Q: What does PBEsol give for L12 PdAu₃?
A: The average DOS within approximately ±0.4 eV of the Fermi level is 0.396 states/eV per atom.

Task: estimate the LDA result for a neutral native Au interstitial in rhombohedral PtAu (R3̄m) (32-atom simulation cell) (remark: doubtful).
Answer: average DOS within approximately ±0.4 eV of the Fermi level 0.666 states/eV per atom

Q: What does PBE give for a substitutional Si impurity at the Ga site (site 4 of 7) in monoclinic Ga₇AlP₃As₅ (Pm) (14.3% Si-doped) (remark: doubtful)?
A: The computed largest energy gap near the Fermi level is 0.245 eV.

Task: estimate the LDA result for a substitutional P impurity at the Se site (site 1 of 4) in trigonal WSSe (P3m1) (sublattice concentration 1/12) (remark: doubtful: it includes the strain energy of another functional's geometry).
Answer: substitutional energy 1.00 eV

Task: estimate the PBEsol+D3(BJ) result for the CuPt-ordered InAlP₂ (112̄0) surface (t_film = 4.0 Å).
Answer: ionization potential 5.61 eV

Task: estimate the PET-MAD-S 1.6 (machine-learned potential) result for the (110) surface of Ga3P2As (Cmc21) (7.6 Å film).
Answer: surface energy γ 0.72 J m-2

Q: What does r2SCAN give for Sr3Ca5In2Bi2 (Fmm2)?
A: The cell volume per atom is 36.6 Å^3/atom.

Task: estimate the PBE result for a substitutional Mn impurity at the Li site in ferroelectric lithium metaniobate (sublattice concentration 1/8).
Answer: substitutional energy 2.85 eV